{"compound": "CdTe (cadmium(II) telluride)", "system": "+2.4% uniaxial strain along [001]", "method": "rSCAN", "lowest optical phonon frequency at Γ (imaginary shown as negative) [cm⁻¹]": 134.5}
{"compound": "Li3AgCl3Br", "space_group": "I4mm", "method": "DFT-PBE", "lowest optical phonon frequency at Γ (imaginary shown as negative) [cm⁻¹]": 44.37, "average ε∞": 3.354}
{"compound": "TiSnSSe3", "system": "sheet, +2% uniaxial strain along a shortest lattice vector", "method": "PET-OMAD-S (machine-learned potential)", "lowest optical phonon frequency at Γ (imaginary shown as negative) [cm⁻¹]": 52.19}
{"compound": "intermetallic Nb6PtAl", "space_group": "Pm-3", "method": "PET-OMAD-S (machine-learned potential)", "lowest optical phonon frequency at Γ (imaginary shown as negative) [cm⁻¹]": 102.3}
{"compound": "intermetallic LiHfZr2", "space_group": "Pmm2", "method": "MACE-MPA-0 (machine-learned potential)", "lowest optical phonon frequency at Γ (imaginary shown as negative) [cm⁻¹]": 33.80}
{"compound": "RbKSn2O3 (rubidium potassium tin oxide)", "space_group": "R-3m", "system": "-1% biaxial strain in the (0001) plane", "method": "SevenNet-0+D3(BJ) (machine-learned potential)", "lowest optical phonon frequency at Γ (imaginary shown as negative) [cm⁻¹]": -33.87}
{"compound": "KYF4 (potassium yttrium tetrafluoride)", "space_group": "R-3m", "system": "+1.5% shear strain between [0001] and [1-100]", "method": "SevenNet-0 (machine-learned potential)", "lowest optical phonon frequency at Γ (imaginary shown as negative) [cm⁻¹]": 84.91}
{"compound": "NbSeTe", "system": "two-dimensional (2D) nanosheet", "method": "DFT-PBEsol", "lowest optical phonon frequency at Γ (imaginary shown as negative) [cm⁻¹]": 105.8}
{"compound": "BaSrO2", "space_group": "P4/mmm", "system": "at 6 GPa", "method": "DFT-PBEsol", "lowest optical phonon frequency at Γ (imaginary shown as negative) [cm⁻¹]": -74.52, "average ε∞": 4.198}
{"compound": "Bi2Se2Te", "system": "sheet, -1% biaxial strain in its plane", "method": "DFT-PBE", "lowest optical phonon frequency at Γ (imaginary shown as negative) [cm⁻¹]": 38.93}
{"compound": "Li2SnN2 (lithium tin nitride)", "space_group": "P-3m1", "method": "MACE-MPA-0 (machine-learned potential)", "lowest optical phonon frequency at Γ (imaginary shown as negative) [cm⁻¹]": 212.2}
{"compound": "Ca2RuTaO6 (calcium ruthenium tantalum oxide)", "space_group": "P4/mmm", "method": "MACE-MPA-0 (machine-learned potential)", "lowest optical phonon frequency at Γ (imaginary shown as negative) [cm⁻¹]": -104.2}
{"compound": "MoTe2 (molybdenum(IV) telluride)", "system": "two-dimensional (2D) nanosheet, +1.6% uniaxial strain in its plane, at right angles to a shortest lattice vector, other dimensions held", "method": "CHGNet 0.3.0+D3(BJ) (machine-learned potential)", "lowest optical phonon frequency at Γ (imaginary shown as negative) [cm⁻¹]": 92.86}
{"compound": "tetragonal lanthanum oxide chloride", "space_group": "P4/nmm", "method": "DFT-PBE", "lowest optical phonon frequency at Γ (imaginary shown as negative) [cm⁻¹]": 100.5}
{"compound": "intermetallic LuYFe4", "space_group": "F-43m", "method": "PET-OMat-S (machine-learned potential)", "lowest optical phonon frequency at Γ (imaginary shown as negative) [cm⁻¹]": 128.4}
{"compound": "ordered ZnS0.5Se0.5", "space_group": "P-4m2", "method": "DFT-PBEsol", "lowest optical phonon frequency at Γ (imaginary shown as negative) [cm⁻¹]": 77.99, "average ε∞": 6.735}